{"compound": "In (indium)", "system": "film with its surfaces parallel to the (0001) planes, roughly 14 Å in thickness, outermost In sites occupied by Sn", "method": "DFT-PBE", "⟨dNN⟩ [Å]": 3.327, "thickness d from the bottommost to the topmost atom [Å]": 11.06, "minimum distance d_min from a substitution site to any atom in the rest of the slab [Å]": 3.320}
{"compound": "Cl2Cs3I2K", "space_group": "I4/mmm, #139", "method": "DFT-PBEsol", "mean clamped-ion dielectric constant": 2.647, "directionally averaged long-wavelength refractive index": 1.627, "signed birefringence (nε − nω)": -0.015}
{"compound": "GaIn3Sb4", "space_group": "Amm2, #38", "method": "r2SCAN+D3(BJ)", "bulk modulus K [GPa]": 48}
{"compound": "C3Si2Sn", "space_group": "P3m1, #156", "system": "point defect V_C[0] (site 4 of 6), 36-site supercell, all Δμ = 0 relative to the elemental phases", "method": "DFT-PBE", "ΔEf [eV]": 3.90}
{"compound": "wurtzite cadmium selenide(11-20) surface", "space_group": "P63mc, #186", "system": "8.6 Å thick film", "method": "HSE06@PBE", "electron affinity (EA) [eV]": 4.03, "experiment": "CdSe (wurtzite, P63mc): electron affinity 4.95 eV (300 K)"}
{"compound": "spinel germanium nitride", "system": "point defect Se_N, on 1 of 16 sublattice sites", "method": "PET-OMAD-S (machine-learned potential)", "substitutional energy [eV]": 3.41}
{"compound": "GeSi3Sn2(11-20) surface", "space_group": "P3m1, #156", "system": "4.2 Å thick hydrogen-passivated film", "method": "DFT-PBE", "distance between the slab's top and bottom atomic planes, not counting H [Å]": 2.224, "shortest distance between non-H atoms [Å]": 2.361}
{"compound": "ZnSnO3 (zinc metastannate)", "space_group": "R32, #155", "system": "point defect In_Sn, on 1 of 8 sublattice sites", "method": "DFT-PBEsol", "substitutional energy [eV]": 1.99}
{"compound": "HfS2 (hafnium disulfide)", "space_group": "P63/mmc, #194", "system": "two-dimensional (2D) nanosheet, N = 2 layers", "method": "rVV10", "electron affinity (EA) [eV]": 5.99}
{"compound": "HfS4Zr", "space_group": "C2/m, #12", "method": "r2SCAN+D3(BJ)", "V/N [Å³ per atom]": 22.4}
{"compound": "Ni3Cu3Al2", "space_group": "R-3m", "system": "(11-20) surface, 8.1 Å film", "method": "r2SCAN+rVV10", "density of states within about 0.2 eV of the Fermi energy [states/eV per atom]": 0.570}
{"compound": "hexagonal cesium cadmium bromide", "system": "point defect Sb_Cd, on 1 of 6 sublattice sites", "method": "DFT (LDA)", "remark": "doubtful: it includes the strain energy of another functional's geometry", "substitutional energy [eV]": 2.65}
{"compound": "Co2IrRuSi8", "space_group": "Cmmm, #65", "method": "MACE-MPA-0 (machine-learned potential)", "heat of formation [eV/atom]": -0.43}
{"compound": "beta-cesium chromium trichloride(100) surface", "system": "6.2 Å thick film", "method": "DFT-r2SCAN", "remark": "not the ground state", "ionization energy [eV]": 3.54}
{"compound": "Ni6GaSi", "space_group": "P4/mmm", "system": "Pt substituting for Ni (next to 8 Ni and 4 Si), 8.33% Pt", "method": "DFT-PBEsol", "net spin magnetization integrated over the cell [Bohr magnetons]": 1.214, "maximum atom-resolved spin moment [Bohr magnetons]": 0.119}
{"compound": "Ga4In", "space_group": "P4/nbm, #125", "method": "DFT-PBEsol", "V/N [Å³ per atom]": 20.3}
{"compound": "As2Ga3Sb(11-20) surface", "space_group": "P3m1, #156", "system": "8.2 Å thick film", "method": "vdW-DF-cx", "remark": "doubtful: it includes the strain energy of another functional's geometry", "surface energy σ [J/m²]": 0.66}
{"compound": "AlRu2Ta", "space_group": "P4/mmm, #123", "system": "point defect Nb_Ta, on 1 of 8 sublattice sites", "method": "DFT-PBE", "substitutional energy [eV]": 0.33}
{"compound": "RuO2 (ruthenium(IV) oxide)", "space_group": "I41/amd, #141", "system": "(110) facet, 6.7 Å thick film", "method": "PW91", "density of states within about 0.2 eV of the Fermi energy [states/eV per atom]": 0.902}
{"compound": "In2N7Sc5", "space_group": "C2/m, #12", "method": "DFT-PBE", "average electron effective mass [m_0]": 0.46}
{"compound": "Sn3PbSeS3", "space_group": "P4/mmm", "method": "DFT (LDA)", "Γ-point frequency of the computational cell's topmost phonon branch [cm-1]": 139.3}
{"compound": "B6CsH6K", "space_group": "F-43m, #216", "method": "DFT-PBEsol", "polycrystalline longitudinal elastic wave velocity vl [km s⁻¹]": 3.269, "polycrystalline shear wave velocity [km s⁻¹]": 1.643, "elastic Debye temperature θD [K]": 229.9}
{"compound": "trigonal Te", "space_group": "P3121", "system": "neutral Te vacancy, 27-atom cell", "method": "PBE+D3(BJ)", "average outward breathing displacement of the defect's nearest neighbours [Å]": -0.210, "maximum displacement of a host atom from its unrelaxed position [Å]": 0.222}
{"compound": "C7Ge3Si2", "space_group": "Cm, #8", "method": "DFT-PBEsol", "V/N [Å³ per atom]": 11.5}
{"compound": "CdMg4Se5", "space_group": "R3m, #160", "method": "DFT-PBE", "harmonic mean of the directional hole effective masses [m_0]": 0.477, "VRH shear modulus G [GPa]": 15.99, "Young's modulus (Voigt–Reuss–Hill average) [GPa]": 42.92, "elastic stiffness constant C11 [GPa]": 71.58, "elastic stiffness constant C12 [GPa]": 34.59}
{"compound": "MnFe3", "space_group": "Cmmm", "method": "MEAM (force field)", "bulk modulus K [GPa]": 165}
{"compound": "C2GeSi3(100) surface", "space_group": "I-4m2, #119", "system": "8.2 Å thick film", "method": "DFT-r2SCAN", "density of states within about 0.2 eV of the Fermi energy [states/eV per atom]": 0.178}
{"compound": "Pt6ZnAl", "space_group": "P4/mmm", "system": "Ga substituting for Al, 1 in 4", "method": "PET-MAD-S 1.6 (machine-learned potential)", "substitutional energy [eV]": 1.05}
{"compound": "α-quartz silica", "method": "DFT-PBE", "calculated Eg [eV]": 5.72, "experiment": "band gap 9.0 eV (quartz, approximate)"}
{"compound": "LaPt2Si2", "space_group": "Cmme, #67", "system": "point defect In_Si (5-fold site), on 1 of 12 sublattice sites", "method": "DFT-PBEsol", "density of states within about 0.4 eV of the Fermi energy [states/eV per atom]": 0.480}
{"compound": "Bi2ITe", "space_group": "R-3m, #166", "system": "point defect P_Te, on 1 of 8 sublattice sites", "method": "SevenNet-0 (machine-learned potential)", "remark": "doubtful: it includes the strain energy of another functional's geometry", "substitutional energy [eV]": 1.22}
{"compound": "SnF4 (tin(IV) fluoride)", "space_group": "I4/mmm, #139", "system": "two-dimensional (2D) nanosheet, number of layers: 1", "method": "DFT (LDA)", "cleaving energy [J/m²]": 0.52}